Calculated properties

Calculations on cubic sodium tetraselenoantimonate (space group I-43m, #217) (-2.4% biaxial strain in the (001) plane) with GGA-PBEsol yield a calculated E_g^dir of 0.528 eV.

Calculations on MnB2ZrO6 (space group R-3, #148) with MACE-MPA-0 (machine-learned potential) yield a modulus of rigidity (Hill average) of 64.87 GPa, a VRH Young's modulus of 168.4 GPa, a stiffness matrix element C11 of 272.0 GPa, a stiffness matrix element C12 of 111.3 GPa, a stiffness matrix element C13 of 89.49 GPa and a stiffness matrix element C33 of 169.4 GPa.